DFT results

| compound | space group | case | theory | remark | result |
|---|---|---|---|---|---|
| orthorhombic Mo₄N₃ (molybdenum nitride) | #44 | Cᵢ | r²SCAN | - | C binding energy (one added atom) -1.12 eV; change in cell volume induced by one extra carbon atom 6.4 Å3; M_tot(host cell + one C atom) − M_tot(host cell) 0.00 μ_B |
| triclinic Gd₃Y₅O₁₂ (gadolinium yttrium oxide) | #1 | Cᵢ | r²SCAN | with one O atom pushed out of its site | C binding energy (one added atom) -4.91 eV; change in cell volume induced by one extra carbon atom 8.7 Å3 |
| higher manganese silicide Mn₄Si₇ | - | Cᵢ | r²SCAN | with the framework broken | C binding energy (one added atom) -3.43 eV |
| monoclinic Sc₆N₅ (scandium nitride) | #12 | Cᵢ | r²SCAN | - | C binding energy (one added atom) 1.30 eV; change in cell volume induced by one extra carbon atom 1.9 Å3; M_tot(host cell + one C atom) − M_tot(host cell) 0.00 μ_B |
| Hf3Pd12Cd | P4/mmm | interstitial C | r²SCAN | - | C binding energy (one added atom) -1.82 eV; change in cell volume induced by one extra carbon atom 7.4 Å3; M_tot(host cell + one C atom) − M_tot(host cell) 0.00 μ_B |
| cubic titanium trialuminide | - | Cᵢ | r²SCAN | - | C binding energy (one added atom) -1.13 eV; change in cell volume induced by one extra carbon atom 7.0 Å3; M_tot(host cell + one C atom) − M_tot(host cell) 0.00 μ_B |
| Zr3SiO8 | I-42m | interstitial C | r²SCAN | with the framework broken | C binding energy (one added atom) -7.17 eV |
| orthorhombic CaNbO₃ (calcium niobium oxide) | #62 | Cᵢ | r²SCAN | - | C binding energy (one added atom) -2.69 eV; change in cell volume induced by one extra carbon atom 6.0 Å3; M_tot(host cell + one C atom) − M_tot(host cell) 0.21 μ_B |
| orthorhombic TaNb₂B₄ (tantalum niobium boride) | #71 | Cᵢ | r²SCAN | - | C binding energy (one added atom) -2.75 eV; change in cell volume induced by one extra carbon atom 9.2 Å3; M_tot(host cell + one C atom) − M_tot(host cell) 0.00 μ_B |
| cubic In₄As₃P | #215 | Cᵢ | r2SCAN+rVV10 | may include the filling of a band | C binding energy (one added atom) -4.28 eV |
| triclinic Cu₁₃Ge₂ (copper germanide) | #2 | Cᵢ | r²SCAN | - | C binding energy (one added atom) -2.54 eV; change in cell volume induced by one extra carbon atom 9.1 Å3; M_tot(host cell + one C atom) − M_tot(host cell) 0.00 μ_B |
| orthorhombic Fe₅B₂ (iron boride) | #65 | Cᵢ | r²SCAN | - | C binding energy (one added atom) -1.29 eV; change in cell volume induced by one extra carbon atom 7.9 Å3; M_tot(host cell + one C atom) − M_tot(host cell) 0.03 μ_B |
| rhombohedral YHfN₂ (yttrium hafnium nitride) | #166 | Cᵢ | r²SCAN | with one N atom pushed out of its site | C binding energy (one added atom) -3.74 eV; change in cell volume induced by one extra carbon atom 12.1 Å3 |
| hexagonal LiTaO₂ (lithium tantalum oxide) | #194 | Cᵢ | r²SCAN | - | C binding energy (one added atom) -5.00 eV; change in cell volume induced by one extra carbon atom 15.0 Å3; M_tot(host cell + one C atom) − M_tot(host cell) 0.00 μ_B |
| rhombohedral CuGe₆₄ (copper germanide) | #166 | Cᵢ | r²SCAN | - | C binding energy (one added atom) -3.26 eV; change in cell volume induced by one extra carbon atom 6.7 Å3; M_tot(host cell + one C atom) − M_tot(host cell) 0.00 μ_B |
| orthorhombic Sc₃Ge₄ (scandium germanide) | #63 | Cᵢ | r²SCAN | - | C binding energy (one added atom) -1.75 eV; change in cell volume induced by one extra carbon atom 5.3 Å3; M_tot(host cell + one C atom) − M_tot(host cell) 0.00 μ_B |